Calculated properties

At the r2SCAN level, Pd8Ga2Te in Immm shows an electrons per atom (filled shells, Te 5s) of 1.7, a band centre from the Fermi level (filled shells, Te 5s) of -12.67 eV, an electrons per atom (filled shells, Te 5p) of 3.8 and a band centre from the Fermi level (filled shells, Te 5p) of -5.34 eV.

According to r2SCAN, tetragonal BaCrCoP2 in I-4m2 has a magnetisation of 0.13 T and a spin polarisation at Fermi level of 46 %.

At the r2SCAN level, Zr3Rh2Cu in P4/mmm shows an interband ε2 (3 eV) of 8.2 and an interband ε2 (5 eV) of 12.

At the r2SCAN level, MgTiIrIn in P4mm shows a permittivity at 633 nm (ε1) of 3.2 and a permittivity at 633 nm (ε2) of 22.